Computed values

## Sc6InGaN8 (R3m)
DFT-PBEsol results
lowest optical phonon at the zone centre (negative if imaginary): 67.37 cm⁻¹

## TiSnS2Te2 (P3m1), same cell size and shape as ZrSnS2Te2
r²SCAN+D3(BJ) results
lowest optical phonon at the zone centre (negative if imaginary): 18.75 cm⁻¹

## Ti2TaPd3Ge3 (Amm2)
PET-OMAD-S (machine-learned potential) results
lowest optical phonon at the zone centre (negative if imaginary): 87.19 cm⁻¹

## fergusonite LuNbO4 (C2/c)
PBEsol0+SOC results
lowest optical phonon at the zone centre (negative if imaginary): 116.4 cm⁻¹

## Ca2AlBiO6 (R3)
DFT-r2SCAN results
lowest optical phonon at the zone centre (negative if imaginary): 181.6 cm⁻¹
mean electronic relative permittivity: 3.971
long-wavelength refractive index (mean over directions): 1.993
birefringence (extraordinary less ordinary index): -0.150

## Al4GeO8 (C2/m)
DFT-r2SCAN results
lowest optical phonon at the zone centre (negative if imaginary): 173.9 cm⁻¹
mean electronic relative permittivity: 3.028
long-wavelength refractive index (mean over directions): 1.740

## Sr2SeF2 (I4/mmm)
DFT-r2SCAN results
lowest optical phonon at the zone centre (negative if imaginary): 91.25 cm⁻¹
mean electronic relative permittivity: 3.669
long-wavelength refractive index (mean over directions): 1.915
birefringence (extraordinary less ordinary index): -0.164

## LiMoOsAl (F-43m), biaxially strained by -1.2% in the (001) plane
PET-OMat-S (machine-learned potential) results
lowest optical phonon at the zone centre (negative if imaginary): 183.8 cm⁻¹

## InAl4Sb5 (Cm)
DFT-r2SCAN results
lowest optical phonon at the zone centre (negative if imaginary): 46.23 cm⁻¹
mean electronic relative permittivity: 10.92
long-wavelength refractive index (mean over directions): 3.305

## Sr2PtH4 (I4/mmm), +1% biaxial strain in the (001) plane
SevenNet-l3i5 (machine-learned potential) results
lowest optical phonon at the zone centre (negative if imaginary): 60.95 cm⁻¹

## AgCuHgSnS4 (I-4), biaxially strained by +0.5% in the (100) plane
DFT-PBEsol results
lowest optical phonon at the zone centre (negative if imaginary): 34.08 cm⁻¹

## H2CdO2 (Cm), biaxially strained by +1% in the (001) plane
DFT-r2SCAN results
lowest optical phonon at the zone centre (negative if imaginary): 70.82 cm⁻¹
mean electronic relative permittivity: 3.216
long-wavelength refractive index (mean over directions): 1.793
expt.: unstrained H2CdO2 (P-3m1): refractive index 1.802 (at 589 nm, middle principal value)